First-principles data

film of TiRu(110) [Pm-3m] on NaF(100) [Fm-3m], fit 2 by r2SCAN+rVV10 with HSE06 band edges (remark: this method failed a lab check: a barrier's change between two metals on one substrate) -> electron barrier 2.15 eV, hole barrier 6.69 eV
R-3 MgPdF6(11-20) on R-3m TlBiTe2(10-11) by r2SCAN+rVV10 -> work of separation 1.49 J/m², shortest distance across 2.14 Å, interface dipole 2.71 eV
TaN(10-11) [P-6m2] on a CdSiAs2(110) [I-42d] substrate by r2SCAN+rVV10 -> shortest distance across 2.52 Å, interface dipole -0.442 eV
film of TiGe2(001) [Fddd] on Nb2O5(100) [C2/c] by r2SCAN+rVV10 with HSE06 band edges (remark: this method failed a lab check: a barrier's change between two metals on one substrate) -> electron barrier 0.751 eV, hole barrier 3.36 eV
Hf2N2S(01-11) [P-3m1] on a MoTe2(0001) [P63/mmc] substrate, fit 2 by r2SCAN+rVV10 -> work of separation 0.362 J/m², shortest distance across 3.18 Å, interface dipole 0.178 eV
Ti5Si4(001) [P41212] on a Ca4As2O(001) [I4/mmm] substrate by r2SCAN+rVV10 -> shortest distance across 2.54 Å, interface dipole 0.793 eV
Ba3In2O6(001) [I4/mmm] on top of BaZrN2(001) [P4/nmm] by r2SCAN+rVV10 with HSE06 band edges -> valence offset (film less substrate) -1.70 eV, conduction offset (film less substrate) -1.57 eV
P-3m1 ZrTe2(0001) on P-3m1 CaZn2P2(0001) by r2SCAN+rVV10 with HSE06 band edges (remark: this method failed a lab check: a barrier's change between two metals on one substrate) -> electron barrier 1.47 eV, hole barrier 0.0231 eV
film of Au(100) [Fm-3m] on Na3OCl(100) [Pm-3m], fit 2 by r2SCAN+rVV10 with HSE06 band edges (remark: this method failed a lab check: a barrier's change between two metals on one substrate) -> electron barrier 1.88 eV, hole barrier 1.78 eV
SrTiO3(110) [Pm-3m] on top of Au2O3(110) [Fdd2], fit 2 by r2SCAN+rVV10 with HSE06 band edges -> valence offset (film less substrate) 0.187 eV, conduction offset (film less substrate) 1.02 eV
Cd gate electrode on a-HfSiO4 by r2SCAN with HSE06 band edges (remark: a learned potential made the glass; doubtful) -> hole barrier 4.74 eV
monolayer MoSeS stacked on monolayer MoxW1−xS2 (x = 0.75) by r2SCAN+rVV10 -> binding energy 17.6 meV/Å², spacing 3.39 Å, interface dipole 0.0266 eV